| formula | symmetry | theory | remark | ΔE_f [eV per atom] |
|---|---|---|---|---|
| Ti2NbMoSe8 | Cm | HSE06 | doubtful: it includes the strain energy of another functional's geometry | -0.94 |
| Au3PSe4 | Pmn21 | r2SCAN+rVV10 | doubtful: it includes the strain energy of another functional's geometry | 0.05 |